[optB88-vdW] VSeSH [Pm]: average volume per atom = 15 Å^3/atom
[DFT (r2SCAN)] MgAu2Al [I4/mmm]: average volume per atom = 17 Å^3/atom
[DFT (PBEsol)] GeSc2Te4 [I-4]: average volume per atom = 35 Å^3/atom
[DFT (PBEsol)] BaSr2Fe2O6 [I4/mmm] (remark: not the ground state): average volume per atom = 14 Å^3/atom
[AM05] Zn6SnO8 [Fm-3m]: average volume per atom = 11 Å^3/atom
[DFT (r2SCAN)] LaCu2Ag2Si2 [P2/m]: average volume per atom = 17 Å^3/atom
[DFT (PBEsol)] Ca3PdIn3Ge2 [P-62m]: average volume per atom = 22 Å^3/atom
[DFT (r2SCAN)] Sc5AsSe4 [Immm]: average volume per atom = 20 Å^3/atom